1. MgBe2N2 in P-3m1: vdW-DF-cx energy given off on taking up solid Mg 0.00 eV per Mg atom
2. YSc3O in P2_1/c: DFT-r2SCAN (remark: the crystal is unstable) energy given off on taking up solid Mg 1.01 eV per Mg atom
3. HoPtAl2 in Cmcm: DFT-r2SCAN energy given off on taking up solid Mg 0.00 eV per Mg atom, mass that the first step takes up as Mg 0.0 %
4. X2-Y2SiO5 in C2/c: DFT-r2SCAN energy given off on taking up solid Mg 1.00 eV per Mg atom, mass that the first step takes up as Mg 17.0 %
5. Sc3MgN in Pm-3m: DFT-r2SCAN energy given off on taking up solid Mg 0.05 eV per Mg atom, mass that the first step takes up as Mg 11.2 %
6. Mg3PN in Pm-3m: DFT-r2SCAN energy given off on taking up solid Mg 0.00 eV per Mg atom, mass that the first step takes up as Mg 0.0 %
7. Ti3NbC3H in R3m: DFT-r2SCAN energy given off on taking up solid Mg 0.00 eV per Mg atom, mass that the first step takes up as Mg 0.0 %
8. YCo2Si2 in I4/mmm: DFT-r2SCAN energy given off on taking up solid Mg 0.00 eV per Mg atom, mass that the first step takes up as Mg 0.0 %
9. Ta6CN2 in P312: r2SCAN+rVV10 energy given off on taking up solid Mg 0.00 eV per Mg atom, mass that the first step takes up as Mg 0.0 %
10. Sc6Tl2O in Fm-3m: DFT-r2SCAN (remark: the crystal is unstable) energy given off on taking up solid Mg 0.18 eV per Mg atom
11. Y2C3 in I-43d: DFT-r2SCAN (remark: the crystal is unstable) energy given off on taking up solid Mg 0.07 eV per Mg atom
12. YNi2Si2 in P4/nmm: DFT-r2SCAN energy given off on taking up solid Mg 0.00 eV per Mg atom, mass that the first step takes up as Mg 0.0 %